Simulation summary

1. Ca3CuN2O (P4/mmm), (110) surface, 7.4 Å film: r2SCAN+rVV10 work function φ 3.40 eV
2. tetragonal Ta-Sn compound Ta8Sn (110) surface (I4/mmm, tetragonal), 20.8 Å slab: MS-B86bl work function φ 4.74 eV